Simulation summary

Calculations on Cu on Ga's site in β-Ga2O3 [C2/m] (octahedral Ga site, neutral, 2 unpaired electrons, 1e20 defects/cm³) with HSE06 (partly with r2SCAN force constants) + T-matrix and Boltzmann transport (remark: the same calculation in r2SCAN missed its lab check; leaves out scattering by the defect's spin or reorientation; the longest shear waves are probably too slow) yield a mode-averaged phonon-defect scattering rate at 1 THz with only the interatomic force constants (IFCs) perturbed of 0.055 ns⁻¹.

With r2SCAN on HSE06 geometries, we obtain for a vacancy of O in HfZrO4 [Pc] (polar orthorhombic phase, Hf and Zr in alternate (001) planes, charge -1, spin 1/2, on the O site with 2 Hf and 2 Zr at a mean 2.19 Å, about C1 symmetry, nucleus: O with 2 Hf at 2.11 to 2.23 Å and 2 Zr at 2.15 to 2.25 Å, 2.15 Å from the atom with the most spin) (remark: in a test radical the isotropic part was over 25% off the all-electron value) an isotropic hyperfine interaction with the oxygen-17 nucleus of -5.91 MHz and an A_dip(¹⁷O) (A∥ = A_iso + 2A_dip) of -2.30 MHz.

With CCSD(T)//ωB97X-D3(BJ), we obtain for the gas-phase dissociative ionization e⁻ + GaMeBr → GaBr⁺ + CH3 + 2 e⁻ (remark: not checked against measurements) a thermodynamic threshold (T = 0 K) of 10.46 eV.

Calculations on a single S atom on a pristine freestanding hexagonal SiO2 bilayer with rev-vdW-DF2 on r2SCAN+rVV10 geometries (remark: r2SCAN+rVV10 missed the one such barrier measured; partly strain, at r2SCAN+rVV10's lattice constant) yield a relative energy ΔE at the permeation TS (vs. free atom) of 0.38 eV.

With r2SCAN+SOC, we obtain for Li [Fm-3m] (remark: not checked against measurements) a specific Sharvin conductance, (001) plane of 0.751 ×10¹⁵ S/m², a specific Sharvin conductance, (110) plane of 0.795 ×10¹⁵ S/m², a specific Sharvin conductance, (111) plane of 0.779 ×10¹⁵ S/m² and a direction-averaged specific Sharvin conductance of 0.778 ×10¹⁵ S/m².

Calculations on F bound to a monovacancy in Cu [Fm-3m] (fluorine uptake from HF with H2 evolution, at a site bordered by 12 Cu, counting the cost of creating the vacancy) with RPBE on rescaled r2SCAN geometries (remark: not checked against measurements; it has a very soft mode at the vacancy, so its vibrations are rough) yield a solution energy including r2SCAN zero-point energy of 2.11 eV.

With r2SCAN+rVV10, we obtain for an N atom (in C3H10N, which has no bond to the surface; bonded to 2 H and 2 C; donating 2 H bonds to O) of reacted HNEtMe (turned into C3H10N (with H from the slab, with no bond to the surface)) on α-quartz SiO2(0001) with 9.7 geminal silanols per nm² (coverage 0.70 per nm²) (remark: other products may be lower) a shortest N–H bond of 1.03 angstrom, a length of the longest nitrogen–hydrogen bond of 1.14 angstrom, a shortest N–C bond of 1.47 angstrom, a length of the longest nitrogen–carbon bond of 1.48 angstrom, a shortest H···O distance as hydrogen-bond donor of 1.36 angstrom and a perpendicular height above the outermost heavy atom of the adsorbate-free substrate of 1.8 angstrom.

Calculations on a single Ni atom adsorbed on graphene with DFT (PBEsol) (remark: the same calculation in r2SCAN+rVV10 missed its lab check on barriers) yield a surface migration energy by the hopping mechanism, easiest direction of 0.369 eV.

Calculations on the surface reaction CH3OH_ads → CH3O_ads + H_ads on Ir(111) with 13.6 × 10¹⁴ cm⁻² of preadsorbed F (lateral cell area: 1.03 nm²) with rev-vdW-DF2 (remark: not checked against measurements) yield a ΔrE for separately adsorbed species of 1.13 eV.

With detailed balance with unit sticking on rev-vdW-DF2, we obtain for Al(acac)(CH3)2 on the Al/Co-terminated CoAl(110) surface (acac: acetylacetonate) (remark: this method missed its lab check on binding energies) a log10 of the desorption rate constant in s⁻¹ at 200 °C of -0.2, a log10 of the desorption rate constant in s⁻¹ at 300 °C of 3.7 and a log10 of the desorption rate constant in s⁻¹ at 400 °C of 6.3.

With hybrid DFT (HSE06), we obtain for an O vacancy with added H and F near the interface of amorphous Al2O3 on bixbyite In2O3(001) (0.0 Å past interface 1 into the bixbyite In2O3) (remark: one site in one model) a net spin moment, q = +2 of 0.00 μB.

Calculations on an O atom (bonded to C) of intact adsorbed tricarbonyl(1,3-cyclohexadiene)ruthenium on Mo(110)-(2×1)-O (θ = 1/2, 3-fold hollow sites) (adsorbed at an areal density of 0.89/nm²) with r2SCAN+rVV10 (remark: at best metastable, as a reacted form is lower) yield an interatomic distance between bonded O and C atoms of 1.14 angstrom and a perpendicular height above the outermost heavy atom of the adsorbate-free substrate of 3.1 angstrom.

Calculations on monolayer SnSe2 on a polar monolayer of α-In2Se3-type In2S3 (1×1 on 1×1 cells, the polar layer strained to fit, the polar layer's dipole towards SnSe2, which lies on its fourfold side) with rev-vdW-DF2 (remark: not checked against measurements) yield an interlayer adhesion energy of 16.67 meV/Å^2, a vdW gap d_vdW (atomic plane to atomic plane) of 2.980 angstrom and a change in electrostatic potential from the vacuum below to the vacuum above of 1.407 V.

Calculations on a freestanding 1.71-nm-thick (0001)-oriented thin film of Ru [P6_3/mmc] (slab of 8 atomic layers, ordered N adlayer (7.9 atoms/nm²) on the top surface, 300 K, transport along [11-20]) with PBEsol on rescaled r2SCAN geometries (remark: not checked against measurements) yield a width-normalized ballistic conductance of 26.0 G₀/nm, a specific ballistic conductance Gb/A of 1.19 ×10¹⁵ S/m², a ballistic conductance per unit area relative to bulk of 0.807, a ratio of electrical conductivity to that of the bulk for a common constant relaxation time of 0.556 and a ballistic conductance ratio G/G_clean (same crystallographic direction) of 0.769.

Calculations on tetragonal (P42/nmc) Hf0.5Zr0.5O2 with Ge on 6.25% of the cation sites (clamped to the polar phase's (001) plane at +2% biaxial strain, in its own lowest orientation, one quasi-random Hf15Zr15Ge2O64 cell) with r2SCAN+rVV10 (remark: not checked against measurements; the tetragonal cell is distorted, and is tetragonal only on average) yield a mean high-frequency relative permittivity of 4.74.

With DFT (r2SCAN), we obtain for Be on Al's site next to a vacancy of Al in wurtzite AlN [P63mc] (net spin 1 μB at charge -1 and 0 μB at charge -2) (remark: the spin is unsure; may be a broken-symmetry spin state; the pair isn't bound at some charges; such energies were too low in their lab check) a vertical emission energy for radiative electron capture at charge state -1 of 2.62 eV, a vertical photoionization energy for electron emission from charge state -2 of 3.61 eV, a vertical emission energy for recombination of a valence band hole with the defect in charge state -2 of 1.29 eV and a vertical optical ionization energy, hole to the valence band, initial charge state -1 of 2.28 eV.

With rev-vdW-DF2, we obtain for SiHI3 adsorbed on the Co/Si termination of CoSi(100) (remark: this method missed its lab check; an adsorbate has partly split; some starts fell apart, so it may be short-lived) an adsorption energy E_ads (negative = bound) of -2.85 eV and a formation energy E_f with respect to gaseous HI, SiH4 and H2 of -4.86 eV.

Calculations on the reaction of NH3(aq) with the low-k SiOCH model cluster Si(CH3)(OH)2-OSiH3 that cleaves the Si–O bond (associative attack at 1 molar etchant, with 3 more water molecules included explicitly) with LC-ωPBE-D3(BJ)/SMD//B3LYP-D4 (remark: this method missed its lab check) yield a free energy of activation ΔG_act (25 °C, max. rise from reactants or any prior minimum) of 112.4 kJ mol⁻¹ and a log10 of the Eyring rate constant per bond (s⁻¹) at 25 °C and 1 M etchant of -6.9.

Calculations on F interstitial in amorphous In-Ga-Zn-O (In:Ga:Zn = 1:3:2) (site occupied as fluoride at defect charge -1, F bound 2.04 Å from Ga and 2.24 Å from In, electron chemical potential at the CBM, ½F2 reference state) with DD-PBE0 (remark: a learned potential made the glass; not checked against measurements; one site in one model) yield an E^f (q = -1) of -4.08 eV.

With r2SCAN+rVV10, we obtain for SiH(NMe2)3 adsorbed on a free monolayer of h-BN (0.74 intact molecules per nm²) a d_min(H_ads···B_surf), nonbonded of 2.71 angstrom.

Calculations on the reaction Li* + F* + Hhfac(g) → Li(hfac)* + HF(g) at a top Li atom (originally bonded to 5 F) on LiF(100) (A = 1.18 nm² per surface cell) with rev-vdW-DF2//r2SCAN+rVV10 (remark: not checked against measurements) yield an energy of reaction for ligand uptake of 0.70 eV.

With transition-state theory on r2SCAN+rVV10 (no better than guessing on published processes), we obtain for the initial uptake of tricarbonyl(trimethylenemethane)ruthenium after the inhibitor aniline (100 Pa; a full layer wherever it stays) on bare C54-TiSi2(001) versus amorphous SiO2 with 4.1 OH per nm² (precursor at 10 Pa) (remark: this method missed its lab check on sticking probabilities; first steps on ideal surfaces, not a film's selectivity; one patch of a glass that a learned potential made; the reference surface relaxed to a lower form; the slab has a lower form; this approach missed its lab check on selectivity; uptake on TiSi2(001) is rough) a log₁₀ of the uptake selectivity ratio, TiSi2(001) over SiO2, at 150 °C of -40.6.

With rev-vdW-DF2 on r2SCAN+rVV10 geometries, we obtain for the reaction Si-H + H2 → Si-H + H2 of one molecule with one Si-H bond in hydrogenated silicon nitride glass (SiN:H, H atomic fraction 20%) represented by Si44N62H26 (r(Si–H) = 1.47 Å, one bond selected for low E_product, attacked Si CN = 1 (H) + 3 (N), leaving H CN = 1 (Si)) (remark: not checked against measurements; the glass is a bond-switching model) a pre-reactive complex energy relative to the separated reactants (free molecule and empty glass) of -0.17 eV.

With DD-PBE0 on HSE06 geometries, we obtain for C(O) in monoclinic ZrO2 [P2_1/c] (charge +3, spin 1/2, on the O site with 3 Zr at a mean 2.09 Å, about C1 symmetry, nucleus: Zr with 6 O at 2.03 to 2.32 Å and 1 C at 2.48 Å, 2.48 Å from the atom with the most spin) (remark: the isotropic part lacks core polarization) a b(⁹¹Zr) (axial hf coupling, A∥ = a + 2b) of -7.67 MHz.